With EAM (force field), we obtain for D022 Ni3Ta a shear modulus (Hill average) of 86.60 GPa, a Young's modulus (Hill average) of 229.6 GPa, an elastic constant C11 of 305.2 GPa, an elastic constant C12 of 208.2 GPa, an elastic constant C13 of 169.8 GPa and an elastic constant C33 of 276.8 GPa.